We ran rev-vdW-DF2 with spin-orbit coupling on a van der Waals stack of 5 WS₂ sheets in the order AbA, BcB, AbA, CaC, AbA (stacking written from the bottom layer up, anion sites capitalized) (remark: not checked against measurements) and found that its mean electrostatic potential at layer 2's atoms minus layer 1's (from the bottom) is -50.7 mV, its mean electrostatic potential at layer 3's atoms minus layer 2's (from the bottom) is 59.8 mV, its mean electrostatic potential at layer 4's atoms minus layer 3's (from the bottom) is 60.1 mV and its mean electrostatic potential at layer 5's atoms minus layer 4's (from the bottom) is -68.0 mV.
When a 5-layer stack of WSe2 in AbA BcB AbA BcB CbC stacking (stacking written from the bottom layer up, anion sites capitalized) is calculated with rev-vdW-DF2 (remark: not checked against measurements), the mean electrostatic potential at layer 2's atoms minus layer 1's (from the bottom) is -40.8 mV, the mean electrostatic potential at layer 3's atoms minus layer 2's (from the bottom) is 50.2 mV, the mean electrostatic potential at layer 4's atoms minus layer 3's (from the bottom) is -51.3 mV and the mean electrostatic potential at layer 5's atoms minus layer 4's (from the bottom) is -10.7 mV.
When MoTe₂ (H phase, 3 layers, stacking: AbA CaC AbA) (stacking written from the bottom layer up, anion sites capitalized) is calculated with HSE06 on r2SCAN+rVV10 geometries (remark: not checked against measurements), the mean electrostatic potential at layer 2's atoms minus layer 1's (from the bottom) is 56.9 mV and the mean electrostatic potential at layer 3's atoms minus layer 2's (from the bottom) is -56.9 mV.
We ran r2SCAN+rVV10 on a van der Waals stack of 5 MoS₂ sheets in the order AbA, BcB, AbA, CaC, AbA (stacking written from the bottom layer up, anion sites capitalized) (remark: not checked against measurements) and found that its mean electrostatic potential at layer 2's atoms minus layer 1's (from the bottom) is -45.6 mV, its electron transfer upward from layer 1 to layer 2 is 1.69 ×10¹² cm⁻², its mean electrostatic potential at layer 3's atoms minus layer 2's (from the bottom) is 55.4 mV, its electron transfer upward from layer 2 to layer 3 is -1.78 ×10¹² cm⁻², its mean electrostatic potential at layer 4's atoms minus layer 3's (from the bottom) is 55.2 mV and its electron transfer upward from layer 3 to layer 4 is -1.79 ×10¹² cm⁻².
When a 4-layer stack of InSe in AbbA BccB CbbC AccA stacking (stacking written from the bottom layer up, anion sites capitalized) is calculated with DFT (LDA) (remark: not checked against measurements), the mean electrostatic potential at layer 2's atoms minus layer 1's (from the bottom) is 1.7 mV, the mean electrostatic potential at layer 3's atoms minus layer 2's (from the bottom) is 0.0 mV and the mean electrostatic potential at layer 4's atoms minus layer 3's (from the bottom) is -1.7 mV.
We ran optB86b-vdW on a 5-layer stack of BN in Ab Ca Ac Ca Ab stacking (stacking written from the bottom layer up, anion sites capitalized) (remark: not checked against measurements) and found that its mean electrostatic potential at layer 2's atoms minus layer 1's (from the bottom) is -114.4 mV, its mean electrostatic potential at layer 3's atoms minus layer 2's (from the bottom) is -1.0 mV, its mean electrostatic potential at layer 4's atoms minus layer 3's (from the bottom) is 1.0 mV and its mean electrostatic potential at layer 5's atoms minus layer 4's (from the bottom) is 114.4 mV.
We ran optB86b-vdW on 4L MoSe₂ (AbA/BcB/AbA/BcB) (stacking written from the bottom layer up, anion sites capitalized) (remark: not checked against measurements) and found that its mean electrostatic potential at layer 2's atoms minus layer 1's (from the bottom) is -39.5 mV, its mean electrostatic potential at layer 3's atoms minus layer 2's (from the bottom) is 47.5 mV and its mean electrostatic potential at layer 4's atoms minus layer 3's (from the bottom) is -58.0 mV.
We ran rev-vdW-DF2 on a 4-layer stack of MoSi2N4 in AbBcBbA BcCaCcB CaAbAaC AbBcBbA stacking (stacking written from the bottom layer up, anion sites capitalized) (remark: not checked against measurements) and found that its mean electrostatic potential at layer 2's atoms minus layer 1's (from the bottom) is 137.3 mV, its mean electrostatic potential at layer 3's atoms minus layer 2's (from the bottom) is 137.4 mV and its mean electrostatic potential at layer 4's atoms minus layer 3's (from the bottom) is 132.9 mV.